Computed values

MACE-MPA-0 (machine-learned potential) run on IrPt (space group Pmmn), (010) face, 5.8 Å thin film finished: surface energy σ = 2.3 J m-2
SevenNet-l3i5 (machine-learned potential) run on MnP-type platinum monogermanide, (001) face, 9.2 Å thin film finished: surface energy σ = 0.9 J m-2
Vashishta (force field) run on low quartz (silica), (0001) face, 11.0 Å thin film finished: surface energy σ = 0.3 J m-2 [expt.: SiO2 (quartz, P3121): mean surface energy = 0.78 J/m² (powder)]
WC run on Al₂Ti (space group Cmmm), (010) face, 6.1 Å thin film (remark: doubtful: it includes the strain energy of another functional's geometry) finished: surface energy σ = 1.7 J m-2
PBE run on Ba₃Cd₂Sb₄ (space group C2/m), (010) face, 9.9 Å thin film finished: surface energy σ = 0.5 J m-2
PBE run on Ge₂LaPd₂ (space group I4/mmm), (100) face, 6.5 Å thin film (remark: doubtful: it includes the strain energy of another functional's geometry) finished: surface energy σ = 1.2 J m-2
MACE-MPA-0 (machine-learned potential) run on Mo₃N₄W (space group P6̄m2), (112̄0) face, 5.7 Å thin film finished: surface energy σ = 1.9 J m-2
PBE run on CrN₂Nb₂W (space group P4mm), (110) face, 6.5 Å thin film (remark: doubtful) finished: surface energy σ = 2.2 J m-2
LDA run on C54 titanium disilicide, (010) face, 10.3 Å thin film finished: surface energy σ = 2.3 J m-2
PBEsol run on CuSi₂Zr (space group P4/nmm), (100) face, 7.4 Å thin film finished: surface energy σ = 2.1 J m-2
r2SCAN run on MoNbW (space group P3m1), (112̄0) face, 4.5 Å thin film (remark: doubtful: it includes the strain energy of another functional's geometry) finished: surface energy σ = 2.9 J m-2
PET-MAD-S 1.6+D3(BJ) (machine-learned potential) run on AlAsGa₂Sb₂ (space group Imm2), (100) face, 4.3 Å thin film finished: surface energy σ = 0.7 J m-2